Simulation summary

With OFR2, we obtain for TaWCu2 (space group Pm) a volume per atom of 14.1 Å3/atom.

Calculations on Ba2 Hf1 S4 (space group I4/mmm, tetragonal) (-1.5% biaxial strain in the (001) plane) with LDA yield a volume per atom of 25.4 Å3/atom.

With r2SCAN, we obtain for Cd1 Mg4 S1 Se4 (space group I-4m2, tetragonal) a volume per atom of 26.0 Å3/atom.

With r2SCAN+D3(BJ), we obtain for AuSeCl (space group P-1) a volume per atom of 26.3 Å3/atom.